Simulation summary

At the r2SCAN level, a Ga atom (bonded to 4 O; 3.27 Å from the defect) at an O vacancy (charge +2; the missing O was bonded to 1 In, 1 Ga and 1 Zn; nearest metals Zn at 1.7 Å, In at 2.3 Å, Ga at 2.3 Å, Ga at 3.3 Å and Zn at 3.5 Å) in low-density amorphous InGaZnO4 (4.75 g/cm³) (remark: not checked against measurements; a learned potential made the glass; without the cell's charged background, about 0.2 eV higher per unit of positive charge; with the core hole its sign may differ) shows an initial-state contribution to the Ga 1s binding energy shift from the average over Ga atoms in the defect-free film of 0.53 eV and an initial-state Ga 1s core-level binding energy shift relative to the same atom in the defect-free structure of 0.07 eV.